{"compound": "clean Ru(0001)", "system": "reaction [CH3S]* + HfCl4 → Cl* + [CH3S]HfCl3 at a full inhibitor layer of methanethiol (bound by MeSH → CH3S* + ½ H2; 6.3 per nm²), 1.57 nm² cell", "method": "optB88-vdW//r2SCAN+rVV10", "remark": "not checked against measurements; the separated products may be too high", "ΔEr for non-interacting reactants going to non-interacting products [eV]": 1.27}
{"compound": "HCl decomposition (HCl* → Cl* + H*) over N-modified Mo(110) with 8.0 N adatoms per nm²", "system": "1.12 nm² cell", "method": "optB88-vdW//rev-vdW-DF2", "remark": "not checked against measurements; an adsorbed state may be short-lived", "ΔE_rxn (species adsorbed separately) [eV]": -1.00}